At the r2SCAN+rVV10 level, LaIBr2 [Pmmn] shows an atomic volume of 37 Å³/atom.